At the r²SCAN+rVV10 level, AlN (wurtzite), Zn content 25% and Ge content 25% of cation sites (zero pressure, one Al₂₄Zn₁₂Ge₁₂N₄₈ SQS) shows a longitudinal sound speed along c at open circuit of 9.08 km/s.

According to DFT-r2SCAN, wurtzite AlN with Ti on 8.33% of the cation sites and C on 8.33% of the anion sites (stress-free, one quasi-random Al44Ti4C4N44 cell) has a longitudinal sound speed along c at open circuit of 10.44 km/s.

At the DFT-r2SCAN level, wurtzite AlN with Sc on 8.33% of the cation sites ((0001) film at -2% biaxial strain, one quasi-random Al44Sc4N48 cell) (remark: not checked against measurements) shows a longitudinal sound speed along c at open circuit of 10.95 km/s.

At the DFT (LDA) level, GaN (wurtzite), Zr content 6.25% of cation sites, compensating cation vacancies 2.08% of cation sites (zero pressure, one Ga₄₄Zr₃N₄₈ SQS) (remark: not checked against measurements) shows a longitudinal sound speed along c at open circuit of 7.65 km/s.

According to r²SCAN+rVV10, charge-compensated wurtzite Ga₀.₇₅Sc₀.₂₅N with 2.08% of the cation sites and 2.08% of the N sites vacant (zero pressure, one Ga₃₅Sc₁₂N₄₇ SQS) (remark: not checked against measurements) has a longitudinal sound speed along c at open circuit of 7.21 km/s.

According to DFT (LDA), AlN (wurtzite), Mg content 8.33% and Hf content 8.33% of cation sites ((0001) film, biaxial strain ε = -2%, one quasi-random cation arrangement in an Al₄₀Mg₄Hf₄N₄₈ cell) (remark: not checked against measurements) has a longitudinal sound speed along c at open circuit of 9.40 km/s.

At the DFT-r2SCAN level, Al₀.₇₅Sc₀.₂₅N (wurtzite), Hf content 6.25% of cation sites, compensating cation vacancies 2.08% of cation sites ((0001) film, biaxial strain ε = +2%, one quasi-random cation arrangement in an Al₃₂Sc₁₂Hf₃N₄₈ cell) (remark: not checked against measurements) shows a longitudinal sound speed along c at open circuit of 8.02 km/s.

At the r²SCAN+rVV10 level, wurtzite Al0.75Sc0.25N with Zr on 6.25% of the cation sites and compensating vacancies on 2.08% of the cation sites ((0001) film at -1% biaxial strain, one quasi-random Al32Sc12Zr3N48 cell) (remark: not checked against measurements) shows a longitudinal sound speed along c at open circuit of 8.88 km/s.

According to DFT (LDA), wurtzite GaN with Mg on 8.33% of the cation sites and Zr on 8.33% of the cation sites ((0001) film at +2% biaxial strain, one quasi-random Ga40Mg4Zr4N48 cell) (remark: not checked against measurements) has a longitudinal sound speed along c at open circuit of 7.32 km/s.

At the DFT (LDA) level, AlN (wurtzite), Be content 16.7% and Ti content 16.7% of cation sites (zero pressure, one Al₃₂Be₈Ti₈N₄₈ SQS) shows a longitudinal sound speed along c at open circuit of 9.37 km/s.

At the DFT-r2SCAN level, wurtzite-structure AlN with 33.3% of its cation sites occupied by Y ((0001) film, biaxial strain ε = -1%, one quasi-random cation arrangement in an Al₃₂Y₁₆N₄₈ cell) (remark: not checked against measurements) shows a longitudinal sound speed along c at open circuit of 8.09 km/s.

According to DFT-r2SCAN, wurtzite Al0.75Sc0.25N with Mg on 2.08% of the cation sites and O on 2.08% of the anion sites (stress-free, one quasi-random Al35Sc12MgN47O cell) has a longitudinal sound speed along c at open circuit of 9.33 km/s.